DFT results

DD-PBE0 on HSE06 geometries run on α-Al2O3 [R-3c], Zr on Al's site next to interstitial H, charge -2, spin 1, about C3 symmetry, nucleus: Al with 6 O at 1.83 to 2.02 Å, 3.44 Å from the atom with the most spin, mean of 3 alike (remark: the isotropic part lacks core polarization) finished: a_iso(²⁷Al) = 5.60 MHz, b(²⁷Al) = (A_∥ − A_iso)/2 = 0.52 MHz